revPBE run on Ga3Sn (Cm), Cd substituting for Ga (site 1 of 3), 1 in 24 finished: density of electronic states g(E) within roughly 0.4 eV on either side of the Fermi level = 0.288 states/eV per atom